First-principles data

compound; symmetry; case; functional; remark; average DOS within approximately ±0.2 eV of the Fermi level [states/eV per atom]; spin polarization around the Fermi energy [%]; largest on-site spin moment [μ_B]
Pb2RuBiO6; P2_1/c, no. 14; (001) facet, 16.6 Å thick film; vdW-DF2; not the ground state; 0.205; 7.97; 1.814